GaN, F–Mn defect pair (F<sub>i</sub>–Mn<sub>Ga</sub>), in its lowest form at each charge / r²SCAN (remark: not checked against measurements) / Ω<sub>rel</sub> for q = +1 with E<sub>F</sub> at the valence-band maximum: 6.2 Å3 / relaxation volume for q = +1, E<sub>F</sub> at the CBM: 11.9 Å3 / dΔE_f/dε for (001) in-plane biaxial strain (positive in tension), q = +1, ε<sub>F</sub> = 0 at the VBM: -157 meV/% / rate of change of the formation energy with uniaxial-stress tensile strain along [100], q = +1, Fermi energy at the valence band edge, lowest value over orientations: -59 meV/% / upper limit over orientations of the formation energy vs. tensile strain slope, uniaxial stress along [100], charge +1, Fermi energy at the valence band edge: -41 meV/%
Si, Cl–Se defect pair (Cl<sub>i</sub>–Se<sub>Si</sub>), in its lowest form at each charge / HSE / relaxation volume in charge state 0: 21.0 Å3 / minimum dE_f/dε over defect orientations for biaxial tensile strain in the (001) plane, charge state 0: -188 meV/% / (dE_f/dε_∥)_max over orientations, (001) biaxial strain, tension positive, q = 0: -149 meV/% / rate of change of the formation energy with uniaxial-stress tensile strain along [110], q = 0, lowest value over orientations: -191 meV/% / strain derivative of the defect formation energy for uniaxial stress along [110] (tensile strain positive), charge state 0, maximum over defect orientations: 15 meV/%
AsGa, Si–Si defect pair (Si<sub>As</sub>–Si<sub>As</sub>), in its lowest form at each charge / DD-r2SCAN / relaxation volume in charge state 0: -1.7 Å3 / minimum dE_f/dε over defect orientations for biaxial tensile strain in the (001) plane, charge state 0: -23 meV/% / (dE_f/dε_∥)_max over orientations, (001) biaxial strain, tension positive, q = 0: 74 meV/% / rate of change of the formation energy with uniaxial-stress tensile strain along [110], q = 0, lowest value over orientations: -35 meV/% / strain derivative of the defect formation energy for uniaxial stress along [110] (tensile strain positive), charge state 0, maximum over defect orientations: 107 meV/%
Al3Ir (P63/mmc), rearranged defect that began as Cl on Ir's site / r²SCAN (remark: the lattice has imaginary phonons in one or more functionals; a host atom left its site as it relaxed; may depend on the cell's size) / defect relaxation volume (192-site supercell): 10.1 Å3 / shortest defect–Al distance: 2.22 Å / distance between the Cl defect atom and the centre of its original site: 1.28 Å
monoclinic Ga<sub>2</sub>O<sub>3</sub>, Si–Ca defect pair (Si<sub>Ga</sub>–Ca<sub>Ga</sub>), in its lowest form at each charge / DD-r2SCAN (remark: not checked against measurements) / relaxation volume in charge state 0: 7.7 Å3 / slope of the defect formation energy versus biaxial strain in the (001) plane (tensile positive) for charge state 0: -179 meV/% / strain derivative of the defect formation energy under uniaxial tension along [100], charge state 0: -50 meV/%
alpha-quartz SiO2 (P3221), C on O's site next to interstitial Li, in its lowest form at each charge / DD-r2SCAN (remark: not checked against measurements) / Ω<sub>rel</sub> for q = -1 with E<sub>F</sub> at the valence-band maximum: 13.9 Å3 / relaxation volume for q = -1, E<sub>F</sub> at the CBM: -6.8 Å3 / dΔE_f/dε for (001) in-plane biaxial strain (positive in tension), q = -1, ε<sub>F</sub> = 0 at the VBM: -56 meV/% / rate of change of the formation energy with uniaxial-stress tensile strain along [100], q = -1, Fermi energy at the valence band edge, lowest value over orientations: -53 meV/% / upper limit over orientations of the formation energy vs. tensile strain slope, uniaxial stress along [100], charge -1, Fermi energy at the valence band edge: -5 meV/%
3C-CSi (F-43m), B–Al defect pair (B<sub>Si</sub>–Al<sub>Si</sub>), in its lowest form at each charge / HSE (remark: not checked against measurements) / relaxation volume in charge state 0: -1.3 Å3 / minimum dE_f/dε over defect orientations for biaxial tensile strain in the (001) plane, charge state 0: 2 meV/% / (dE_f/dε_∥)_max over orientations, (001) biaxial strain, tension positive, q = 0: 70 meV/% / rate of change of the formation energy with uniaxial-stress tensile strain along [110], q = 0, lowest value over orientations: -7 meV/% / strain derivative of the defect formation energy for uniaxial stress along [110] (tensile strain positive), charge state 0, maximum over defect orientations: 65 meV/%
monoclinic O<sub>2</sub>Zr, H–Ca defect pair (H<sub>i</sub>–Ca<sub>Zr</sub>), in its lowest form at each charge / HSE (remark: not checked against measurements) / Ω<sub>rel</sub> for q = -1 with E<sub>F</sub> at the valence-band maximum: 7.6 Å3 / relaxation volume for q = -1, E<sub>F</sub> at the CBM: 8.2 Å3 / dΔE_f/dε for (001) in-plane biaxial strain (positive in tension), q = -1, ε<sub>F</sub> = 0 at the VBM: -185 meV/% / linear coefficient of E<sub>f</sub>(ε) for uniaxial stress in the [100] direction, ε > 0 in tension, charge state -1, ε<sub>F</sub> at the VBM: -103 meV/%
OZn, Au on the Zn site (Au<sub>Zn</sub>), in its lowest form at each charge / DD-r2SCAN (remark: not checked against measurements) / Ω<sub>rel</sub> for q = -1 with E<sub>F</sub> at the valence-band maximum: 8.6 Å3 / relaxation volume for q = -1, E<sub>F</sub> at the CBM: 6.1 Å3 / dΔE_f/dε for (001) in-plane biaxial strain (positive in tension), q = -1, ε<sub>F</sub> = 0 at the VBM: -101 meV/% / rate of change of the formation energy with uniaxial-stress tensile strain along [100], q = -1, Fermi energy at the valence band edge, lowest value over orientations: -38 meV/% / upper limit over orientations of the formation energy vs. tensile strain slope, uniaxial stress along [100], charge -1, Fermi energy at the valence band edge: -22 meV/%
Al<sub>3</sub>Sc (Pm-3m), vacancy–C defect pair (Va<sub>Al</sub>–C<sub>i</sub>) / r²SCAN / defect relaxation volume (216-site supercell): 7.0 Å3 / shortest defect–Al distance: 1.97 Å / distance from the C defect atom to the center of the vacant site: 2.14 Å / Bader charge of the C defect atom: -2.86 e
alpha-Al2O3 (R-3c), Re on Al's site, in its lowest form at each charge / HSE (remark: not checked against measurements) / Ω<sub>rel</sub> for q = -1 with E<sub>F</sub> at the valence-band maximum: 10.1 Å3 / relaxation volume for q = -1, E<sub>F</sub> at the CBM: 1.9 Å3
HfZrO4 (Pc), Sc on Hf's site next to Sc on Hf's site, an ordered alloy, in its lowest form at each charge / HSE (remark: not checked against measurements) / relaxation volume in charge state 0: 3.5 Å3 / slope of the defect formation energy versus biaxial strain in the (001) plane (tensile positive) for charge state 0: 2 meV/% / strain derivative of the defect formation energy under uniaxial tension along [100], charge state 0: 49 meV/%
monoclinic HfO<sub>2</sub> (P2<sub>1</sub>/c), Ba–Ba defect pair (Ba<sub>Hf</sub>–Ba<sub>Hf</sub>), in its lowest form at each charge / HSE (remark: not checked against measurements) / Ω<sub>rel</sub> for q = -4 with E<sub>F</sub> at the valence-band maximum: 22.2 Å3 / relaxation volume for q = -4, E<sub>F</sub> at the CBM: 21.9 Å3 / dΔE_f/dε for (001) in-plane biaxial strain (positive in tension), q = -4, ε<sub>F</sub> = 0 at the VBM: -833 meV/% / linear coefficient of E<sub>f</sub>(ε) for uniaxial stress in the [100] direction, ε > 0 in tension, charge state -4, ε<sub>F</sub> at the VBM: -226 meV/%
HfSiO4 (I41/amd), vanadium (V, which isn't a vacancy) on Hf's site, in its lowest form at each charge / HSE (remark: not checked against measurements) / Ω<sub>rel</sub> for q = -2 with E<sub>F</sub> at the valence-band maximum: 5.6 Å3 / relaxation volume for q = -2, E<sub>F</sub> at the CBM: -2.3 Å3
CuAu-I ordered In<sub>0.5</sub>Ga<sub>0.5</sub>As (P-4m2), Pt on the Ga site (Pt<sub>Ga</sub>), an ordered alloy, in its lowest form at each charge / DD-r2SCAN (remark: not checked against measurements) / relaxation volume in charge state 0: -2.6 Å3 / slope of the defect formation energy versus biaxial strain in the (001) plane (tensile positive) for charge state 0: -85 meV/% / formation energy change per unit tensile strain under uniaxial stress along [100] (tetragonal axes), lowest value over orientations, q = 0: -76 meV/% / upper limit over orientations of the formation energy vs. tensile strain slope, [100] uniaxial stress in the tetragonal setting, charge 0: -8 meV/%
rhombohedral LaAlO3 (R-3c), N on O's site next to N on O's site, in its lowest form at each charge / DD-r2SCAN (remark: rough, as the host's stress is far from linear; depends on the cell's size; not checked against measurements) / Ω<sub>rel</sub> for q = +4 with E<sub>F</sub> at the valence-band maximum: 19.5 Å3 / relaxation volume for q = +4, E<sub>F</sub> at the CBM: 14.2 Å3 / dΔE_f/dε for (001) in-plane biaxial strain (positive in tension), q = +4, ε<sub>F</sub> = 0 at the VBM: -351 meV/% / rate of change of the formation energy with uniaxial-stress tensile strain along [100], q = +4, Fermi energy at the valence band edge, lowest value over orientations: -116 meV/% / upper limit over orientations of the formation energy vs. tensile strain slope, uniaxial stress along [100], charge +4, Fermi energy at the valence band edge: -50 meV/%
Ta2AlC (P63/mmc), F trapped at a vacancy of C, F next to 3 Ta and 3 Al / r²SCAN (remark: rough, from a coarse k-mesh) / trace of the relaxation volume tensor: 3.1 Å3
α-quartz GeO<sub>2</sub> (P3<sub>1</sub>21), Cr interstitial defect (Cr<sub>i</sub>), in the lowest form on its migration path / GGA-PBEsol (remark: a rival form or path lies close; not checked against measurements) / Ω<sub>rel</sub> for q = +3 with E<sub>F</sub> at the valence-band maximum: -2.9 Å3 / relaxation volume for q = +3, E<sub>F</sub> at the CBM: 12.1 Å3
cubic diamond (C), Si–Be defect pair (Si<sub>C</sub>–Be<sub>C</sub>), in its lowest form at each charge / r²SCAN (remark: the pair may not be bound) / Ω<sub>rel</sub> for q = -2 with E<sub>F</sub> at the valence-band maximum: 12.8 Å3 / relaxation volume for q = -2, E<sub>F</sub> at the CBM: 11.1 Å3 / dΔE_f/dε for (001) in-plane biaxial strain (positive in tension), q = -2, ε<sub>F</sub> = 0 at the VBM: -642 meV/% / rate of change of the formation energy with uniaxial-stress tensile strain along [110], q = -2, Fermi energy at the valence band edge, lowest value over orientations: -327 meV/% / upper limit over orientations of the formation energy vs. tensile strain slope, uniaxial stress along [110], charge -2, Fermi energy at the valence band edge: -307 meV/%
AlN, H–Ca defect pair (H<sub>i</sub>–Ca<sub>Al</sub>), in its lowest form at each charge / HSE (remark: not checked against measurements) / Ω<sub>rel</sub> for q = +1 with E<sub>F</sub> at the valence-band maximum: 13.9 Å3 / relaxation volume for q = +1, E<sub>F</sub> at the CBM: 20.9 Å3 / dΔE_f/dε for (001) in-plane biaxial strain (positive in tension), q = +1, ε<sub>F</sub> = 0 at the VBM: -201 meV/% / rate of change of the formation energy with uniaxial-stress tensile strain along [100], q = +1, Fermi energy at the valence band edge, lowest value over orientations: -72 meV/% / upper limit over orientations of the formation energy vs. tensile strain slope, uniaxial stress along [100], charge +1, Fermi energy at the valence band edge: -71 meV/%
InP, Al interstitial defect (Al<sub>i</sub>), in the lowest form on its migration path / HSE (remark: a rival form or path lies close; the same calculation in r2SCAN missed its lab check) / Ω<sub>rel</sub> for q = +1 with E<sub>F</sub> at the valence-band maximum: 22.5 Å3 / relaxation volume for q = +1, E<sub>F</sub> at the CBM: 36.7 Å3
zinc-blende ZnSe (F-43m), In on Zn's site next to a vacancy of Se, in its lowest form at each charge / DD-r2SCAN (remark: the pair may not be bound; not checked against measurements) / Ω<sub>rel</sub> for q = +3 with E<sub>F</sub> at the valence-band maximum: 40.0 Å3 / relaxation volume for q = +3, E<sub>F</sub> at the CBM: 73.6 Å3 / dΔE_f/dε for (001) in-plane biaxial strain (positive in tension), q = +3, ε<sub>F</sub> = 0 at the VBM: -138 meV/% / rate of change of the formation energy with uniaxial-stress tensile strain along [110], q = +3, Fermi energy at the valence band edge, lowest value over orientations: -71 meV/% / upper limit over orientations of the formation energy vs. tensile strain slope, uniaxial stress along [110], charge +3, Fermi energy at the valence band edge: -68 meV/%
NTa<sub>2</sub> (P-31m), B interstitial defect (B<sub>i</sub>), most stable site, B takes a site of N and pushes that atom out, B next to 6 Ta, host N displaced off the lattice sites / r²SCAN (remark: rough, from a coarse k-mesh) / trace of the relaxation volume tensor: 6.2 Å3
sinoite (N<sub>2</sub>OSi<sub>2</sub>), O–Al defect pair (O<sub>N</sub>–Al<sub>Si</sub>), in its lowest form at each charge / HSEsol (remark: not checked against measurements) / relaxation volume in charge state 0: 2.9 Å3 / slope of the defect formation energy versus biaxial strain in the (001) plane (tensile positive) for charge state 0: -53 meV/% / strain derivative of the defect formation energy under uniaxial tension along [100], charge state 0: -38 meV/%
rutile O<sub>2</sub>Sn, Nb–Al defect pair (Nb<sub>Sn</sub>–Al<sub>Sn</sub>), in its lowest form at each charge / DD-r2SCAN (remark: not checked against measurements) / Ω<sub>rel</sub> for q = +1 with E<sub>F</sub> at the valence-band maximum: -8.1 Å3 / relaxation volume for q = +1, E<sub>F</sub> at the CBM: 0.5 Å3
NbSi<sub>2</sub> (P6<sub>2</sub>22), interstitial B diffusion, at the highest saddle for diffusion in three dimensions, B next to 1 Si and 1 Nb / r²SCAN (remark: rough, from a coarse k-mesh) / trace of the relaxation volume tensor: 10.2 Å3
OsSi (Pm-3m), rearranged defect originating from N_Os / r²SCAN (remark: a host atom left its site as it relaxed; another form has nearly the same energy) / defect relaxation volume (216-site supercell): 0.8 Å3 / shortest defect–Si distance: 1.83 Å / distance between the N defect atom and the centre of its original site: 1.05 Å / Bader charge of the N defect atom: -2.10 e
SiTi (Pnma), interstitial He diffusion, at the highest saddle for diffusion along [010], He next to 2 Ti and 2 Si / r²SCAN (remark: rough, from a coarse k-mesh) / trace of the relaxation volume tensor: 7.7 Å3
Ni<sub>3</sub>Si (Pm-3m), Cl bound to the Ni vacancy, Cl next to 4 Ni and 4 Si / r²SCAN (remark: rough, from a coarse k-mesh) / trace of the relaxation volume tensor: 11.0 Å3
bixbyite In2O3 (Ia-3), Ga on In's site next to Si on In's site, in its lowest form at each charge / HSE (remark: not checked against measurements) / Ω<sub>rel</sub> for q = +1 with E<sub>F</sub> at the valence-band maximum: -16.8 Å3 / relaxation volume for q = +1, E<sub>F</sub> at the CBM: -10.9 Å3 / min. slope of formation energy vs. (001) biaxial tensile strain across orientational variants of the defect, q = +1, E<sub>F</sub> = VBM: 108 meV/% / biaxial strain coefficient of the defect formation energy ((001) plane, tensile positive), highest value over all orientations, charge state +1, Fermi energy at the valence-band edge: 234 meV/% / rate of change of the formation energy with uniaxial-stress tensile strain along [110], q = +1, Fermi energy at the valence band edge, lowest value over orientations: -31 meV/% / upper limit over orientations of the formation energy vs. tensile strain slope, uniaxial stress along [110], charge +1, Fermi energy at the valence band edge: 104 meV/%
Al<sub>3</sub>Zr (I4/mmm), vacancy–H defect pair (Va<sub>Zr</sub>–H<sub>i</sub>), D023 structure / r²SCAN / defect relaxation volume (200-site supercell): -5.5 Å3 / shortest defect–Al distance: 2.07 Å / distance from the H defect atom to the center of the vacant site: 1.79 Å / Bader charge of the H defect atom: -0.92 e
IrSi (Pnma), P interstitial defect (P<sub>i</sub>), another low site, P takes a site of Si and pushes that atom out, P next to 6 Ir and 2 Si, host Si displaced off the lattice sites, 0.14 Å from the nearest ideal Si site / r²SCAN (remark: rough, from a coarse k-mesh) / trace of the relaxation volume tensor: 14.7 Å3